{"formula": "near-interface V_O at the 4H-SiC(1-100)/SiO2 interface", "case": "within a-SiO2, 1.2 Å beyond interface 2, first shell of 2 Si", "xc": "HSE06 hybrid DFT", "remark": "one site in one model; this method missed its lab check", "ε(+2/0) − E_VBM, 4H-SiC [eV]": 0.14, "+2/0 transition level below the CBM of 4H-SiC [eV]": 2.99, "Et − Ev (+2/0), a-SiO2 [eV]": 2.61, "(+2/0) charge transition level below the CBM of amorphous SiO2 [eV]": 4.86}